- gas-phase dissociative electron attachment e⁻ + Mo(Me-amd) → Mo⁻ + Me-amd, Me-amd: N,N'-dimethylacetamidinato: ωB97M-V//ωB97X-D3(BJ) (remark: not checked against measurements) thermochemical threshold energy at 0 K 2.08 eV
- dissociative electron ionisation of isolated IrF2(OH) (products: IrF2, OH⁺, 2 e⁻): B2GP-PLYP-D3(BJ)//ωB97X-D3(BJ) (remark: not checked against measurements) thermochemical threshold energy at 0 K 15.53 eV